Simulation summary

When Cs3Au3P2 (R-3m) is calculated with r2SCAN+rVV10, the E_f is -0.60 eV atom⁻¹.